r²SCAN+rVV10 gives a free-standing (111) film of 5 cation layers cut from polar orthorhombic (Pca21) HfO2 (polar axis c, with 1 × (O replaced by 2 F) on each face per 45 Å² cell) (remark: not checked against measurements) an energy of the crystal that it was cut from relative to the bulk monoclinic (P21/c) phase of 44.8 meV per cation, a vacuum level at the polarization's positive face minus that at its negative face of -2.34 eV and a change in ionisation energy from the bare film (from the bulk band edge, mean of both faces) of 0.57 eV.
one-shot HSE06 on r²SCAN+rVV10 orbitals and geometries gives a free-standing (112) film of 7 cation layers cut from tetragonal (P42/nmc) Hf0.5Zr0.5O2 (indexed on a 3.6 × 3.6 × 5.2 Å cell, Hf and Zr in alternate planes, bare) (remark: not checked against measurements) an energy of the crystal that it was cut from relative to the bulk monoclinic (P21/c) phase of 125.9 meV per cation.
one-shot HSE06 on r²SCAN+rVV10 orbitals and geometries gives a freestanding ZrO2 membrane with (101) faces and 5 cation layers, derived from the tetragonal P42/nmc polymorph (Miller indices referred to a 3.6 × 3.6 × 5.2 Å cell, 3 NH3 adsorbed per 45 Å² surface cell on each side) (remark: not checked against measurements) an energy of the crystal that it was cut from relative to the bulk monoclinic (P21/c) phase of 96.6 meV per cation.